First-principles data

Formula, Functional, Remark, Result
crystalline HfAlN2 on amorphous Al2O3 with 2 O/nm² between them, r2SCAN, a learned potential made the glass; this method failed its lab check, metal gate effective work function 2.906 eV
orthorhombic NiFe2O4(100) [spinel (110)] with a hexagonal TaB2(10-11) overlayer, r2SCAN+rVV10 with HSE06 band edges, this method failed a lab check: a barrier's change between two metals on one substrate, φBn 1.06 eV; φBp 1.45 eV
AgNi in contact with a-HfO2, r2SCAN, a learned potential made the glass; this method failed a lab check: effective work function on HfO₂, metal gate effective work function 4.081 eV
Gd3Si5/InGaAs2(001) Schottky junction, r2SCAN with HSE06 band edges, this method failed a lab check: a barrier's change between two contacts on one III–V crystal; this method failed a lab check: a barrier's change between two nitrides or other such compounds on Si or Ge; 4f levels left out, φBn -0.06 eV; φBp 0.58 eV
Pna21 MgGeN2(010) on F-43m AlP(110), r2SCAN+rVV10 with HSE06 band edges, -, valence band offset (MgGeN2 relative to AlP) -0.95 eV; conduction band offset (MgGeN2 relative to AlP) 0.95 eV
InGaAs2 with an a-La2Ti2O7 overlayer, r2SCAN with hybrid band edges, a learned potential made the glass; this method failed its lab check, conduction band discontinuity (La2Ti2O7 relative to InGaAs2) 2.13 eV; valence band discontinuity (hole barrier) 2.436 eV
AuGa on Ga2AsP(110), r2SCAN with HSE06 band edges, this method failed its lab check, φBn 1.25 eV; φBp 0.56 eV
α-FeSi2 on ZnSe(001), r2SCAN with HSE06 band edges, this method failed a lab check: a barrier's change between two contacts on one III–V crystal; this method failed a lab check: a barrier's change between two nitrides or other such compounds on Si or Ge, φBn 1.74 eV; φBp 0.55 eV